First-principles data

Ni6Si2B (P-62m); r2SCAN; theoretical density 7.73 g/cm3; formation energy ΔEcp relative to the most competing phases -16 meV per atom; E_coh 5.29 eV per atom; D(EF) 0.41 per eV per atom
nickel antimonide Ni₃Sb (P6₃/mmc, No. 194); PBEsol; electrical resistivity of a square nanowire 8 nm wide at 300 K 16.0 micro-ohm cm
scandium beryllium silicide ScBeSi (P6₃/mmc, No. 194); r2SCAN; formation energy from the elements -0.63 eV per atom
lead oxide PbO (Pbcm, No. 57); HSE06; optical permittivity ε_opt 4.93; lowest optical phonon frequency ω_opt(Γ) -48 cm-1; highest zone-centre phonon wavenumber with the longitudinal-optical (LO) correction 549 cm-1
cesium platinum telluride Cs₂PtTe₂ (Immm, No. 71); r2SCAN+rVV10 (remark: without LO-TO splitting); highest phonon wavenumber at q = 0 (without LO–TO splitting) 180 cm-1
Ba₂SeO₅ (I4mm, No. 107); DD-r2SCANH with spin-orbit coupling; DD-r²SCANH Eg(min. direct) − Eg(fundamental) 0.00 eV
NaSnTeI (P4/nmm, No. 129); r2SCAN+rVV10 with independent particles and G0W0's gap, at long wavelengths; IPA birefringence Δn(0) in the static limit 1.544; static refractive index in the independent-particle approximation 4.24
shandite-type Pd₃Pb₂Se₂; r2SCAN+rVV10; integrated solar absorptance A_sol of an optically flat surface 50 %; plasmonic quality factor −ε1/ε2 at 1064 nm 0.00; reflectivity at 1064 nm 51 %; luminous transmittance in daylight (10 nm film) 25 %; 1064 nm reflectivity contrast between light polarizations 3 points; ratio of the second-largest to the largest principal plasma energy 0.95
Ruddlesden-Popper Ba₂SnO₄; a calculation of effective masses (r2SCAN on HSE06's structure, without spin-orbit coupling); magnitude of the exchange splitting of the valence band edge 0.00 eV
CaZrGeO5 (P-1); r2SCAN; electron density-of-states effective mass 0.57 m_0; electron effective mass in the lightest direction 0.48 m_0; largest principal value of the conduction-band effective mass tensor 0.79 m_0; splitting between the lowest and next conduction bands at the conduction band minimum 0.72 eV; density of states effective mass of holes mdh 11.31 m_0; smallest principal effective mass of holes 0.68 m_0
scandium niobium boride ScNbB₄ (P6/mmm, No. 191); r2SCAN; r2SCAN electron-phonon resistivity at 300 K in the lowest-resistivity direction 7.08 micro-ohm cm; maximum-to-minimum directional resistivity ratio from the r²SCAN functional 1.75; electrical resistivity due to phonon scattering at 77 K, calculated with Ziman's formula and the r2SCAN functional 0.37 micro-ohm cm; temperature coefficient of the phonon-limited resistivity at 300 K in r2SCAN 0.526 % per K; Drude relaxation time at 300 K (r2SCAN) 30.2 fs; ħω_p (r²SCAN) 4.43 eV
Pb₂IBr₂Cl (Pmc2₁, No. 26); optB88-vdW; formation energy from the elements -0.99 eV per atom
RbNa2Nb3O9 (Pmc21); r2SCAN+rVV10; calculated minimum vertical gap between the valence and conduction bands 2.72 eV
calcium gold chloride CaAuCl₃ (P2/m, No. 10), gap: HSE06, wavelength: 589, thickness: 500; r2SCAN+rVV10 with independent particles and HSE06's gap, at long wavelengths; static refractive index in the independent-particle approximation 1.77; IPA birefringence Δn(0) in the static limit 0.174
tantalum cobalt germanide Ta₄CoGe (I422, No. 97); r2SCAN; formation energy from the elements -0.30 eV per atom
Ta-Tc-Ru compound Ta₂TcRu (Fm-3m, No. 225); r2SCAN; theoretical density 14.75 g/cm3; formation energy ΔEcp relative to the most competing phases 32 meV per atom; E_coh 7.59 eV per atom; D(EF) 0.68 per eV per atom
LiGe2SbTe4 (Cmmm), temperature: 300; PET-OMAD, anharmonic (SCPH) (on a structure that the potential relaxed and DFT didn't); MLIP-based SCPH lowest static phonon frequency of the superlattice at 300 K -5 cm-1; static ω of the softest cell-doubling phonon (T = 300 K, SCPH, ML potential) 29 cm-1; static-limit frequency of the softest q = 0 optical phonon (if polar) at 300 K from SCPH with a machine-learned force field -5 cm-1; σ^A(300 K) from SCPH using an ML potential 0.40; vibrational free energy at 300 K from SCPH with a machine-learned potential -60.3 meV per atom; minimum T with no imaginary phonon modes (SCPH + MLIP) 310 K
O1-LiTiS₂; PBE; net spin moment 0.00 μ_B/atom
ilmenite KSbO₃; r2SCAN; static dielectric constant ε0 7.1
Li-Ir-In compound LiIrIn₂ (Fm-3m, No. 225); anisotropic Eliashberg theory in PBEsol; anisotropic Eliashberg Tc 0.1 K
cubic Cs₂AgBiCl₆; an optimally tuned hybrid (PBE-based, with a spin-orbit correction); calculated optimally tuned hybrid-functional separation between the lowest direct gap and the fundamental gap 0.51 eV
gold chloride AuCl (I4₁/amd, No. 141); HSE06; calculated minimum vertical gap between the valence and conduction bands 2.29 eV
Mg2PtGe (P63/mmc); r2SCAN; integrated solar absorptance A_sol of an optically flat surface 49 %; plasmonic quality factor −ε1/ε2 at 633 nm 0.00; reflectivity at 633 nm 53 %; luminous transmittance in daylight (10 nm film) 24 %
Ra-Mg-Hg compound Ra₃Mg₂Hg (P-3m1, No. 164); r2SCAN; net spin moment 0.00 μ_B/atom